DFT results

r²SCAN gives a CrB-type nickel monoboride(001) slab (10.4 Å thick) a mean distance to the nearest neighbour of 1.928 Å, a distance between the film's outermost nuclei of 8.795 Å and a shortest distance between two atoms of 1.782 Å. PBEsol+DMFT gives a neutral interstitial O atom (O(i)) in hafnium niobium carbide (Hf6NbC7) in R-3m (42-atom supercell) a largest lasting moment of a d shell in the paramagnet of 0.079 μB and a largest instantaneous moment of a d shell of 1.647 μB. HISS gives the (10-10) facet of lanthanum gold aluminum silicide (La3AuAl3Si2) in P-62m (6.2 Å thick) a work function of 2.50 eV. HSE06+D3(BJ) predicts that Cl substituting for I in HfBr2I2 in P-1 (1 in 12) has a calculated widest gap near the Fermi level of 3.386 eV and a calculated gap between filled and empty levels of 3.386 eV. HISS predicts that the (100) facet of rubidium lithium bromide (RbLiBr2) in Immm (8.5 Å thick) has an ionization potential of 7.27 eV. SOGGA predicts that a Ge2Si5C(010) slab in Cm (9.2 Å thick) (remark: doubtful: it includes the strain energy of another functional's geometry) has a surface energy of 0.99 J/m2. r²SCAN predicts that a Cu atom occupying a Fe lattice site (CuFe) in intermetallic FePd3 in P6_3/mmc (on 1 of 6 sublattice sites) has a lattice constant a of 5.485 Å, a lattice constant c of 4.412 Å, a mean distance from the doped site to its 12 nearest neighbours of 2.729 Å and a change in volume per atom of -0.171 %. PBEsol+DMFT predicts that CoPtSn8 in C222 has a largest lasting moment of a d shell in the paramagnet of 0.133 μB, a largest instantaneous moment of a d shell of 1.374 μB and a mass enhancement of the quasiparticles of 1.100. r2SCAN+D3(BJ)-ATM+SOC gives N substituting for B in YB6 in Pm-3m (1 in 48) (remark: doubtful: it includes the strain energy of another functional's geometry) a substitution energy of 2.67 eV. r2SCAN+D3(BJ) predicts that a neutral Ca vacancy (12-fold site) in Li4Ca3Si2N6 in C2/m (30-atom cell) has a net spin moment of the cell of 2 μB and a largest spin moment on one atom of 0.192 μB. r2SCAN-L predicts that MoPd2 in Cmcm (remark: doubtful: it includes the strain energy of another functional's geometry) has a formation energy of -0.06 eV/atom. GGA-PBEsol predicts that the (100) facet of calcium rhodium gallium germanide (CaRh2GaGe) in I4mm (8.3 Å thick) has a surface energy of 1.63 J/m2. HSE06 predicts that a sheet of MgMn2Cl6 in C2/m (2 layers) (remark: not the ground state) has a largest spin moment on one atom of 4.612 μB. HSE06+D3(BJ) predicts that Al3GaS4I4 in Cm has a hole mass (harmonic mean over directions) of 0.720 m_e, a shear modulus (Hill average) of 14.14 GPa, a Young's modulus (Hill average) of 34.82 GPa, a highest zone-centre vibration of the computed cell of 452.6 cm⁻¹, an energy of mixing from GaSI and AlSI in the Pmn21 structure of 0.429 meV/atom and a Poisson's ratio (Hill average) of 0.231. r²SCAN predicts that an intermetallic WMn2Ga(110) slab in Fm-3m (8.3 Å thick) (remark: doubtful) has a work function of 4.63 eV. HSE06 predicts that the (100) facet of copper zirconium phosphide (CuZrP2) in P4/nmm (3.6 Å thick) (remark: doubtful: it includes the strain energy of another functional's geometry) has a surface energy of 1.39 J/m2. HSE06 predicts that a vanadium atom occupying a Sr lattice site in tetragonal strontium hafnate (on 1 of 8 sublattice sites) has a net spin moment of the cell of 3 μB and a largest spin moment on one atom of 2.496 μB. HSE06 gives the (100) surface of TaMoO4 in Cmmm (3.5 Å film) (remark: doubtful: it includes the strain energy of another functional's geometry) a surface energy of 0.91 J/m2. r²SCAN predicts that a (110)-cut slab of intermetallic HfCu2In (around 9 angstroms thick, outermost copper swapped out for nickel) has a calculated band gap of 0.00 eV. EAM (force field) predicts that an intermetallic TiCu2(10-10) slab in P6/mmm (7.3 Å thick) has a surface energy of 1.65 J/m2. GGA-PBEsol gives a S atom occupying a Cl lattice site (SCl) in CsICl6 in R-3m (on 1 of 24 sublattice sites) a net spin moment of the cell of 1 μB and a largest spin moment on one atom of 0.643 μB. HSE06 predicts that orthorhombic cesium lead bromide has a calculated band gap of 3.74 eV. r²SCAN gives intermetallic Ru2CuAl6 in C2/m a formation energy of -0.53 eV/atom. BEEF-vdW gives Ti5RhCo4 in P4/mmm a magnetic moment of 0.31 μB/atom. TM predicts that Sb substituting for Sn in TiNi2Sn in Fm-3m (1 in 8) has a density of states within about 0.4 eV of the Fermi level of 0.615 states/eV per atom. r²SCAN predicts that an Ir atom occupying a Ru lattice site (IrRu) in barium lanthanum ruthenium oxide (Ba2LaRuO6) in P-1 (on 1 of 4 sublattice sites) (remark: not the ground state; doubtful) has a substitution energy of 1.24 eV. r²SCAN predicts that Si2GeC2 in Cm has a volume of 12.3 Å³/atom. HSE06 predicts that an intermetallic MoPt2Ag(110) slab in P4/mmm (5.9 Å thick) has a density of states within about 0.2 eV of the Fermi level of 0.421 states/eV per atom. LDA predicts that the (101) facet of silver(II) fluoride (AgF2) in I4/mcm (11.1 Å thick) (remark: doubtful: it includes the strain energy of another functional's geometry) has a surface energy of 0.48 J/m2. HSE06 gives an In5Te2Se2S(11-20) slab in R3m (4.2 Å thick) a work function of 4.53 eV. GGA-PBEsol predicts that an intermetallic La2NiAgZn(010) slab in P2_1/m (9.0 Å thick) has a work function of 3.27 eV. optPBE-vdW gives an intermetallic CaTaIr(101) slab in P4/nmm (11.2 Å thick) a density of states within about 0.2 eV of the Fermi level of 0.948 states/eV per atom.